C in an interstitial position in tetragonal HfO2 was studied in r2SCAN with HSE06 band edges (remark: a lower state may be missing; the host's gap may be too narrow), where its transition level above valence band (+2/-2) equals 3.63 eV and its transition level below conduction band (+2/-2) equals 2.73 eV. Within HSE06, Hf on Al's site next to interstitial H in α-Al2O3 [R-3c] (net spin 0 μB at charge +2 and 1 μB at charge +1, in a metastable form at charge +1) (remark: one charge is never the lowest (negative U); the pair isn't bound at some charges) is found to have a transition level above valence band (+2/+1) of 6.66 eV and a transition level below conduction band (+2/+1) of 1.45 eV. Within DD-RSH-CAM, a substitutional Re impurity at the In site in In3AlAs4 [P-43m, cubic] (an ordered alloy) (remark: spin-orbit coupling matters here, and is left out; less sure for a partly filled d or f shell; a charge may not be stable) is found to have a transition level above valence band (+2/+1) of 0.17 eV and a transition level below conduction band (+2/+1) of 0.99 eV. The complex formed by a substitutional Zn impurity at the Ga site and a substitutional Mg impurity at the Ga site in hexagonal GaN (in its lowest form at each charge) was studied in DD-r2SCAN (remark: the pair may not be bound; its two charges lie on unlike sites or axes; not checked against measurements), where its transition level above valence band (-1/-2) equals 1.32 eV, its pressure coefficient of the transition level's height above the valence band (-1/-2) equals 3 meV/GPa and its pressure coefficient of the transition level's depth below the conduction band (-1/-2) equals 35 meV/GPa. A substitutional Be impurity at the Cd site in cubic CdS [F-43m, cubic] was studied in DD-RSH-CAM, where its transition level above valence band (+2/0) equals 0.38 eV and its transition level below conduction band (+2/0) equals 2.30 eV. Within r2SCAN with HSE06 band edges, a substitutional Se impurity at the F site in sellaite (MgF2) (remark: a charge may not be stable; an unsure finite-size correction; the carriers may be the host's own; the host's gap may be too narrow; this method missed its lab check) is found to have a transition level above valence band (+5/+4) of 0.24 eV and a transition level below conduction band (+5/+4) of 9.23 eV. Within r2SCAN with HSE06 band edges, interstitial Co in ZnInGaO4 [R3m] (remark: a lower state may be missing; less sure for a partly filled d or f shell; the host's gap may be too narrow) is found to have a transition level above valence band (+2/+1) of 2.48 eV and a transition level below conduction band (+2/+1) of 0.55 eV. Within HSE06, the complex formed by an As-site vacancy and a substitutional Zn impurity at the Ga site in zinc-blende GaAs (net spin 1 μB at charge +1 and 0 μB at charge 0, in a metastable form at charge 0) (remark: one charge is never the lowest (negative U)) is found to have a transition level above valence band (+1/0) of 0.08 eV and a transition level below conduction band (+1/0) of 1.26 eV.